## C on O's site near the interface of amorphous HfO2 on amorphous In3GaZn2O8, 2.5 Å into the amorphous In3GaZn2O8 from interface 1
HISS results
remark: one site in one model; one charge is only metastable; includes a wider rearrangement of the stack; its depth differs with its charge; the same calculation in HSE06 missed its lab check
Fermi level above the amorphous In3GaZn2O8 VBM at which charge states +2 and +1 have equal formation energy: 4.21 eV

## C on O's site with added H near the interface of amorphous Al2O3 on amorphous In3GaZn2O8, 2.3 Å into the amorphous In3GaZn2O8 from interface 1
HISS results
remark: one site in one model; a metastable level in HSE06; the glass itself may hold the carrier; the same calculation in HSE06 missed its lab check
Fermi level above the amorphous In3GaZn2O8 VBM at which charge states 0 and -1 have equal formation energy: 2.84 eV